With DFT-r2SCAN, we obtain for Mn3AuN (Pm-3m) a calculated electronic band gap of 0.00 eV. With DFT-HSE06, we obtain for Cs2N5(N3) (Imm2) a calculated electronic band gap of 4.56 eV. Calculations on CuTaMo2S6 (P63/mcm) with r2SCAN+rVV10 yield a calculated electronic band gap of 0.76 eV. With DFT-PBE, we obtain for AgI (F-43m) a calculated electronic band gap of 1.34 eV. Measurements on it find a band gap of 2.85 eV (γ). Calculations on 6H-caesium manganese fluoride with r2SCAN+rVV10 yield a calculated electronic band gap of 3.94 eV. Calculations on ReTeS (F-43m) with DFT-HSE06 yield a calculated electronic band gap of 0.61 eV. With DFT-PBE, we obtain for Ni9Ga (P4/m) a calculated electronic band gap of 0.00 eV. With DFT-r2SCAN, we obtain for Mn2TlSbSe (I4mm) a calculated electronic band gap of 0.70 eV.